First-principles data

gaseous MoOCl(NH2), name: amidochlorooxomolybdenum
functional: binary-encounter-Bethe (BEB) theory on Hartree-Fock orbitals with an ωB97M-V threshold
remark: not checked against measurements; Hartree-Fock's electronic state may differ from DFT's; a ground state's spin is unsure
total ionization cross section at an incident electron energy of 10 eV: 0.106 Å²
total ionization cross section at an incident electron energy of 12 eV: 0.299 Å²
total ionization cross section at an incident electron energy of 15 eV: 1.33 Å²
total ionization cross section at an incident electron energy of 20 eV: 3.73 Å²
total ionization cross section at an incident electron energy of 30 eV: 7.14 Å²
total ionization cross section at an incident electron energy of 50 eV: 10.1 Å²

bare Ru(0001) surface, reaction Ru(cymene)(chd) → C16H21Ru* + H* (by C-H scission; Ru(cymene)(chd) = (1,3-cyclohexadiene)(p-cymene)ruthenium) at a full inhibitor layer of aniline (bound by aniline → C6H6N* + ½ H2; 1.9 per nm²), A = 1.57 nm² per cell
functional: optB88-vdW//r2SCAN+rVV10
remark: not checked against measurements
TS energy relative to separated reactants: -0.22 eV
activation barrier from the adsorbed state: 1.08 eV
transition-state destabilization by the inhibitor (positive if raised), inhibited minus uninhibited surface at their respective best sites: 1.52 eV
reaction energy to the adsorbed products, relative to the separated reactants: -0.71 eV

amorphous oxide of In and Zn in the atomic ratio 1:5, Zn atom (neighbours O at 1.88 and 1.89 Å; nearest metal Zn at 2.48 Å; 2.3 Å from the defect) with the most spin in its sphere at an O vacancy (charge +1; the missing O was bonded to 1 In and 3 Zn; nearest metals Zn at 1.7 Å, Zn at 2.3 Å, Zn at 2.4 Å, In at 2.6 Å and Zn at 3.3 Å)
functional: r2SCAN
remark: a learned potential made the glass; this form is never the stable one in HSE06
site-projected s spin magnetisation (PAW sphere): 0.070 electrons
on-site p spin magnetisation within the PAW radius: 0.058 electrons
local d spin magnetization in the PAW sphere: 0.008 electrons

gas-phase dissociative electron attachment e⁻ + Et2S2 → CH3CHSSCH2CH3 + H⁻, parent molecule: diethyl disulfide
functional: B2GP-PLYP-D3(BJ)//ωB97X-D3(BJ)
remark: not checked against measurements
0 K thermochemical threshold energy: 3.40 eV

platinum in No. 225, self-supporting film (orientation (110), thickness 1.8 nm), number of atomic layers: 13, T: 300 K, transport axis: [1$\bar{1}$0]
functional: RPBE on rescaled PBEsol geometries
remark: not checked against measurements
ballistic conductance per unit width at E − E$_{F}$ = -0.2 eV: 40.2 G₀/nm
ballistic conductance per unit width at E − E$_{F}$ = -0.1 eV: 42.8 G₀/nm
ballistic conductance per unit width at E − E$_{F}$ = +0.1 eV: 36.3 G₀/nm
ballistic conductance per unit width at E − E$_{F}$ = +0.2 eV: 30.6 G₀/nm

bare Mo(110), reaction MoO2Cl2 → MoO2Cl* + Cl* at a full inhibitor layer of aniline (bound by aniline → C6H6N* + ½ H2; 2.6 per nm²), 1.54 nm² cell, gas at 10 Pa
functional: transition-state theory on r2SCAN+rVV10
remark: not checked against measurements; from a constrained structure, not a true saddle; the adsorbed precursor is ionized, so this holds only at about one per cell; the top may be a constrained point on the way into the layer; with estimated vibrations
base-10 logarithm of the Arrhenius A factor for reaction from the adsorbed precursor state in s⁻¹ at 400 °C: 11.5
log10(k/s⁻¹) from the adsorbed state at 400 °C: 4.2

Th solute atom in the Σ7 (321)/[$\bar{1}$11] symmetric tilt GB in face-centred cubic Ir, solute coverage of one atom per 0.83 nm²
functional: PBEsol
remark: only its sign in r2SCAN was checked against measurements
change in Griffith work of interfacial separation per solute atom (Rice-Wang, negative if embrittling), solute at the energetically preferred site on either fracture surface: -3.15 eV

gas-phase reaction AsH2I → AsH + HI
functional: ωB97M-V
remark: spin-contaminated
absolute wavenumber of the transition state's imaginary normal mode: 460 cm^-1
interatomic distance between arsenic and hydrogen in the transition state, for the bond that breaks: 1.898 Å
interatomic distance between arsenic and iodine in the transition state, for the bond that breaks: 3.630 Å
d(I-H) of the forming bond in the transition state: 1.744 Å

a-InGaZnO$_{4}$ containing one V_O (cooling rate = 270 K/ps), sample #5, 168 atoms
functional: HSE06 + transition-state theory with r2SCAN prefactors
remark: a learned potential made the glass; not checked against measurements; corrected for the glass's own relaxation; a lower path may be missing
activation energy of the defect's diffusivity at charge +2, 100 to 400 °C: 0.96 eV
log10 of the diffusion pre-exponential factor D$_{0}$ in cm²/s, charge state +2, 100 to 400 °C: -2.8

the Σ73 (661)[1-10] symmetric tilt grain boundary in fcc Cu
functional: RPBE
remark: the same calculation in r2SCAN missed its lab check
GB energy: 0.559 J m⁻²

gas-phase reaction cyclo[CH2CH2CH2CH2CH2CH2] → cyclo[CH2CH2CH2CH2CH2CH] + H
functional: CCSD(T)//PBE0-D3(BJ)
298 K enthalpy of reaction: 413.8 kJ mol⁻¹

initially bare Al(111), after adsorbing 7.3 Br per nm², reaction 1/2 Br2(g) → Br(surface), 0.83 nm² cell
functional: RPBE//r2SCAN+rVV10
remark: r2SCAN+rVV10 missed its lab check; a rebuilt layer, which a real surface needn't reach
mean ΔE$_{rxn}$ from zero up to this coverage: -1.45 eV
mean reaction energy between 4.8 nm⁻² and this coverage: -1.47 eV

dititanium nitride in No. 136, vacancy-mediated W diffusion, replacing titanium, with a titanium-site vacancy as its partner
functional: RPBE on r2SCAN geometries
remark: the same calculation in r2SCAN missed its lab check
activation energy for diffusion with a frozen-in vacancy concentration: 3.17 eV

surface-bound CH$_{3}$N on silicon-terminated CoSi$_{2}$(111)
functional: optB88-vdW//rev-vdW-DF2
remark: the same calculation in rev-vdW-DF2 missed its lab check
formation energy (gas-phase references: CH$_{4}$, NH$_{3}$, H$_{2}$): 1.03 eV

isolated neutral F–Fe atom pair, lowest-energy electronic solution found, vs. two non-interacting atoms
functional: scalar-relativistic CCSD(T)
remark: not checked against measurements
two-body interaction energy at 0.9 Å separation: 49.22 eV
two-body interaction energy at 1 Å separation: 29.10 eV
two-body interaction energy at 1.1 Å separation: 15.51 eV
two-body interaction energy at 1.2 Å separation: 6.889 eV
two-body interaction energy at 1.3 Å separation: 1.716 eV
two-body interaction energy at 1.4 Å separation: -1.318 eV

Sn-doped rutile TiO$_{2}$ (1 Sn replacing Ti in 8 formula units), stress-free, space group C2/m, the ideal rutile cell's axes a ≤ b
functional: PBEsol
remark: the same calculation in PBEsol on the r2SCAN+rVV10 structure missed its lab check
high-frequency dielectric constant along a: 6.68
high-frequency dielectric constant along b: 6.68
ε$_{∞}$ along c: 8.01